## LiSn4Se8 (space group F-43m), (311) surface
DFT-r2SCAN results
surface energy: 0.23 J/m²

## Nd7VO4Se8 (space group Pbam), (110)-oriented surface
DFT-r2SCAN results
remark: may be polar
surface energy: 0.73 J/m²

## UHf3C4 (space group Cmmm), (010)-oriented surface
DFT-r2SCAN results
surface energy: 1.76 J/m²

## YHf2WRe5 (space group C2221), (111)-oriented surface
DFT-r2SCAN results
surface energy: 2.87 J/m²

## MgSb2S4 (space group Pnma), (102)-oriented surface
DFT-r2SCAN results
surface energy: 0.25 J/m²

## Bi3Sb2Te2 (space group C2/m), (001)-oriented surface
r2SCAN+rVV10 results
surface energy: 0.35 J/m²

## AgPbBiO2Te (space group P4/nmm), (001)-oriented surface
r2SCAN+rVV10 results
surface energy: 0.22 J/m²

## Hf2CBi2 (space group R-3m), (0001)-oriented surface
vdW-DF-cx results
surface energy: 0.20 J/m²

## Sr5V3O12I (space group P63/m), (10-11)-oriented surface
DFT-r2SCAN results
surface energy: 0.54 J/m²

## Sc2ZrWOs4 (space group P4/mmm), (100)-oriented surface
DFT-r2SCAN results
surface energy: 2.68 J/m²

## ZrIr (space group Pnma), (101)-oriented surface
DFT-PBEsol results
surface energy: 2.03 J/m²

## TlTaO3 (space group Pm-3m), (211)-oriented surface
r2SCAN+rVV10 results
surface energy: 0.79 J/m²

## Ir2CuB (space group P63/mmc), (10-11) surface
DFT-r2SCAN results
surface energy: 2.22 J/m²

## TiGe2O6 (space group Pbcn), (100)-oriented surface
DFT-r2SCAN results
surface energy: 1.26 J/m²

## hafnium dioxide (HfO2) (space group Pca21), (111)-oriented surface
DFT-r2SCAN results
surface energy: 1.46 J/m²

## SrTi3O7 (space group Cm), (20-3)-oriented surface
DFT-r2SCAN results
surface energy: 0.83 J/m²